Calculated properties

With DFT-r2SCAN, we obtain for Mg2AgAu2 (space group P4/mbm) a total DOS at the Fermi energy calculated with SOC of 0.31 per eV per atom.